Rb2Li3CoO4 [No. 72] | r²SCAN | net moment: 0.00 μB/atom
WMoSe2Te2 [No. 156], +4.5% shear strain between [11-20] and [0001] | GW (G0W0 from PBE) | theoretical band gap: 0.92 eV
ordered CdS0.5Te0.5 [No. 156], +1.5% biaxial strain in the (0001) plane | GGA-PBEsol (remark: without LO-TO splitting) | top optical phonon: 256 cm-1
SrCrO4 (strontium chromate) [No. 141] | GGA-PBEsol (remark: doubtful) | hole mass (harmonic mean over directions): 5.095 m_e
ordered W0.5Mo0.5Se2 [No. 187], +3% biaxial strain in the (0001) plane, other dimensions held | PBE+D3(BJ) | energy relative to the unstrained cell: 23.47 meV/atom | mean in-plane stress, positive in tension: 6.184 GPa
ordered Cd0.6Zn0.4S [No. 139] | GGA-PBEsol | volume: 18.2 Å³/atom
KNbO3 [Amm2], started as Pm | AM05 (remark: doubtful: it includes the strain energy of another functional's geometry) | energy relative to the R3m structure: 0.26 meV/atom
Ga2Al3BN6 [No. 156] | GGA-PBE | mean electron mass: 0.29 m_e
MoS2 (molybdenum disulfide), two-dimensional structure, +0.8% biaxial strain in its plane | GGA-PBEsol | mean distance to the nearest neighbour: 2.397 Å | height between the outermost atoms: 3.102 Å | shortest distance from Mo to its first shell of neighbours: 2.397 Å | longest distance from Mo to its first shell of neighbours: 2.397 Å
Cs2AuInCl6 [No. 31], at 8 GPa | GGA-PBE (remark: doubtful) | shortest distance from Cl to its first shell of neighbours: 2.355 Å
Co2Ni2SiGe [No. 156] | SevenNet-l3i5 (machine-learned potential) | energy of formation: -0.37 eV/atom
MgFeF4 [No. 65] | GGA-PBEsol | longest distance from Fe to its first shell of neighbours: 2.086 Å